Y2NiP in Amm2 by r²SCAN -> electron-phonon coupling parameter 0.413, electronic MFP λe (T = 300 K) 3.904 nm
TaGeSi in C2/c by r²SCAN -> electron-phonon coupling parameter 0.388, electronic MFP λe (T = 300 K) 7.812 nm
NiSi2 in Cmce by GGA-PBEsol -> electron-phonon coupling parameter 0.301, electronic MFP λe (T = 300 K) 9.947 nm
BaLaPt4 in F-43m, using the CaLaPt4 cell parameters by r²SCAN -> electron-phonon coupling parameter 0.710, electronic MFP λe (T = 300 K) 4.570 nm
W3TiC4 in Amm2 by GGA-PBEsol -> electron-phonon coupling parameter 0.645, electronic MFP λe (T = 300 K) 2.974 nm
RuRhP in F-43m by r²SCAN -> electron-phonon coupling parameter 0.560, electronic MFP λe (T = 300 K) 5.165 nm
Ir7Cd in Fm-3m by r²SCAN -> electron-phonon coupling parameter 0.502, electronic MFP λe (T = 300 K) 6.082 nm
YIrZn in Cmcm by r²SCAN -> electron-phonon coupling parameter 0.386, electronic MFP λe (T = 300 K) 6.215 nm
Mg2Sc6N in Fm-3m by GGA-PBEsol (remark: doubtful) -> electron-phonon coupling parameter 0.150, electronic MFP λe (T = 300 K) 6.752 nm
AgAl3 in C2/c, using the CuAl3 cell parameters by r²SCAN -> electron-phonon coupling parameter 0.351, electronic MFP λe (T = 300 K) 15.60 nm
PtAl in C2/m by r²SCAN -> electron-phonon coupling parameter 0.251, electronic MFP λe (T = 300 K) 20.85 nm
YLaSi2 in Pmc2_1 by r²SCAN -> electron-phonon coupling parameter 0.363, electronic MFP λe (T = 300 K) 4.434 nm
ScHf3N4 in Cmmm, using the ScTi3N4 cell parameters by GGA-PBEsol -> electron-phonon coupling parameter 0.429, electronic MFP λe (T = 300 K) 12.13 nm
Ta2SiGe3 in C2 by r²SCAN -> electron-phonon coupling parameter 0.434, electronic MFP λe (T = 300 K) 6.337 nm
PtSi2 in Fm-3m by GGA-PBEsol -> electron-phonon coupling parameter 0.489, electronic MFP λe (T = 300 K) 8.250 nm
Zr6CuSn in Pm-3 by r²SCAN -> electron-phonon coupling parameter 0.245, electronic MFP λe (T = 300 K) 6.955 nm
C54-TiSi2, +2% (010) biaxial strain by r²SCAN -> electron-phonon coupling parameter 0.321, electronic MFP λe (T = 300 K) 10.63 nm
MgAgPdZn in F-43m by r²SCAN -> electron-phonon coupling parameter 0.326, electronic MFP λe (T = 300 K) 15.68 nm
ScNi in Pm-3m by GGA-PBEsol -> electron-phonon coupling parameter 0.263, electronic MFP λe (T = 300 K) 8.850 nm
Hf4CN3 in Pmmm by r²SCAN -> electron-phonon coupling parameter 0.654, electronic MFP λe (T = 300 K) 6.394 nm
Li2MgGa in Fm-3m by r²SCAN -> electron-phonon coupling parameter 0.463, electronic MFP λe (T = 300 K) 10.83 nm
V2CGe MAX phase, sheared by +3.38% between the [1-100] and [11-20] axes by r²SCAN -> electron-phonon coupling parameter 0.455, electronic MFP λe (T = 300 K) 4.793 nm
IrAgCu2 in Pmm2 by r²SCAN -> electron-phonon coupling parameter 0.622, electronic MFP λe (T = 300 K) 5.406 nm
Ti2TaAl3 in P2/m by r²SCAN -> electron-phonon coupling parameter 0.400, electronic MFP λe (T = 300 K) 6.475 nm
ZrAuLi2 in Pmm2 by r²SCAN -> electron-phonon coupling parameter 0.669, electronic MFP λe (T = 300 K) 2.935 nm
WMo2VC4 in Pmm2 by r²SCAN -> electron-phonon coupling parameter 0.534, electronic MFP λe (T = 300 K) 5.311 nm
Mo2RuNi in Pmmm by r²SCAN -> electron-phonon coupling parameter 0.681, electronic MFP λe (T = 300 K) 5.159 nm
Zr3NbC4 in Cmmm by r²SCAN -> electron-phonon coupling parameter 0.469, electronic MFP λe (T = 300 K) 7.708 nm
MoP2 in Cmc2_1 by GGA-PBEsol (remark: doubtful) -> electron-phonon coupling parameter 0.181, electronic MFP λe (T = 300 K) 16.44 nm
Zr2CN in Pnnm by GGA-PBEsol -> electron-phonon coupling parameter 0.649, electronic MFP λe (T = 300 K) 4.060 nm
Ru2Cu in I4/mmm, using the Ru2Pt cell parameters by r²SCAN (remark: doubtful) -> electron-phonon coupling parameter 0.428
Zr4BN3 in Pm-3m by GGA-PBEsol -> electron-phonon coupling parameter 0.526, electronic MFP λe (T = 300 K) 6.976 nm